Computed values

HSE06 gives Y on the Zr site next to Ti on the Zr site in monoclinic ZrO<sub>2</sub> (charge 0, spin 1/2, about C1 symmetry, nucleus: O with 1 Ti at 2.07 Å and 3 Zr at 2.19 to 2.48 Å, 2.66 Å from the atom with the most spin) (remark: a lower, rearranged state exists) a ¹⁷O HFC principal value A<sub>ii</sub> (lowest in magnitude) of -0.05 MHz, an intermediate-magnitude principal value of the ¹⁷O hyperfine tensor of -0.36 MHz, a principal component of A(¹⁷O) with the largest absolute value of -13.4 MHz and a core-polarization contribution to the ¹⁷O isotropic hyperfine coupling constant of 3.50 MHz.